First-principles data

HSE06 predicts that Sn-on-Zn substitutional defect near the amorphous Al2O3/amorphous InGaZn4O7 heterointerface (1.4 Å into the amorphous InGaZn4O7 from interface 2, at a site bonded to 4 O) (remark: one site in one model; one charge is only metastable; the glass itself may hold the carrier; includes a wider rearrangement of the stack; not converged with the cell's size; this method missed its lab check; includes rebonding) has an E − E_V of amorphous InGaZn4O7 for the vertical +1 → +2 transition of 0.55 eV, an E_rel (q: +1 → +2, after the vertical transition) of 2.14 eV and a mass-weighted structural difference between the equilibrium geometries in charge states +2 and +1 of 31.9 amu^½ Å.